Computed values

Formula; System; Method; Remark; Result
a-In-Zn-O (cation ratio In:Zn = 1:2); O atom (bonded to 1 In and 3 Zn at 1.92 to 2.28 Å), pristine structure from quench run 5; r2SCAN with semicore states; "such values missed their lab check; a learned potential made the glass"; C_Q(¹⁷O) 4.23 MHz
fluorinated monoclinic HfO2(-111) (restructured, F-bearing) after a surface uptake of 1.5 HF nm⁻²; removal of one surface atom as H2O(g), in-plane supercell area: 1.31 nm2; rev-vdW-DF2//r2SCAN+rVV10; "not checked against measurements; a rebuilt layer, which a real surface needn't reach; an upper bound"; removal energy at the easiest site found, with any ligands taken from the surface 1.36 eV
cleavage of the Si–O bond in the Al silicate model cluster SiF3-OAl(OH)2(H2O) by aqueous HF; with 3 extra explicit water molecules and 1 M etchant, via an associative route; ωB97M-V/SMD//B3LYP-D4; "this method missed its lab check; includes the metal's uptake of water; the metal may hold too few waters; forms with a further bridge, which can be much lower, were left out"; "reactant complex (RC) electronic energy relative to infinitely separated reactants -70.4 kJ mol⁻¹; ΔE_elec of TS1 (Si-F formation) vs. separated reactants -80.3 kJ mol⁻¹; electronic energy of formation of the first intermediate (adduct) from the isolated reactants -103.9 kJ mol⁻¹; relative electronic energy of TS2 (H transfer, separated reactants as zero) -64.0 kJ mol⁻¹; electronic energy of the second intermediate (adduct) relative to the isolated reactants -78.3 kJ mol⁻¹; electronic energy of transition state 3, where the silicon–oxygen bond forms, relative to infinitely separated reactants -72.1 kJ mol⁻¹"
Ti-doped polar orthorhombic Hf0.5Zr0.5O2 (Pca2₁) with Ti on 12.5% of cation sites; coherently strained (111) film, +2% biaxial, disorder represented by one Hf14Zr14Ti4O64 quasirandom cell, single ferroelectric domain, 1-axis long, 3-axis parallel to the fluorite-referenced polarization; PBEsol; not checked against measurements; d33,f along the film normal -4.49 pm/V
beryllium-doped Hf0.5Zr0.5O2 in the polar Pca2_1 phase, Be on 3.12% of cation sites with compensating V_O on 1.56% of O sites; ε = +2% (biaxial), (111) film, Zr16Hf15BeO63 SQS supercell, uniform P reversal, spacer and polar layers trading places; r2SCAN+rVV10; "not checked against measurements; another path to the same state is lower"; ferroelectric switching barrier 67.7 meV per formula unit
hydroxyl-covered wurtzite-type ZnO(0001) bearing 5.6 bridge-bonded OH groups per square nanometer; "surface Zn atom (bonded to 4 O; 1.3 Å below the adsorbate-free surface's top heavy atom; one of 4 alike) beside intact adsorbed SiF4, coverage 0.92 × 10¹⁴ cm⁻²"; r2SCAN ΔSCF on r2SCAN+rVV10 geometries; "its lab check passed, but had no case like this; the slab has an unscreened polarization field; the slab's own field lowers the top's lines by roughly 0.2 eV against the substrate's; a bond of the surface opens"; "Zn 2p3/2 binding energy shift relative to the substrate peak 0.38 eV; initial-state part of BE(Zn 2p3/2) − BE(substrate Zn 2p3/2) 0.18 eV"
an adatom of Sn on free-standing monolayer phosphorene; -; r2SCAN+rVV10 with spin–orbit coupling; such values missed their lab check; "(0/+1) thermodynamic transition level above the valence band edge 0.36 eV; (0/+1) thermodynamic transition level below the conduction band edge 0.67 eV; ε(+1/0) − E_vac -4.83 eV"
gaseous MnCp(CO)(PF3); name: carbonyl(cyclopentadienyl)(trifluorophosphine)manganese; G0W0@ωB97X-D3(BJ)//ωB97X-D3(BJ); "not checked against measurements; a ground state's spin is unsure"; "binding energy of occupied level 13, counted from the highest, with levels of like energy grouped 14.2 eV; binding energy of occupied level 14, counted from the highest, with levels of like energy grouped 15.3 eV; binding energy of occupied level 15, counted from the highest, with levels of like energy grouped 15.5 eV; binding energy of occupied level 16, counted from the highest, with levels of like energy grouped 15.6 eV; binding energy of occupied level 17, counted from the highest, with levels of like energy grouped 15.8 eV; binding energy of occupied level 18, counted from the highest, with levels of like energy grouped 17.0 eV"